Simulation summary

r2SCAN+rVV10 gives the reaction Mo(cht)(CO)3 → Mo(cht)(CO)2* + CO (Mo(cht)(CO)3 = tricarbonyl(cycloheptatriene)molybdenum) on a-Al2O3 slab with 7.2 surface OH per nm² (surface cell area 1.11 nm²) (remark: one patch of a glass that a learned potential made; the slab has a lower form) a dTS(Mo–O) of the bond formed in the reaction of 2.36 Å, a Mo–C separation at the saddle point for the bond that breaks of 2.70 Å, a lower bound on the imaginary frequency of the transition state of 116 cm^-1 and a ΔZPE‡ relative to the separated reactants of 0.01 eV.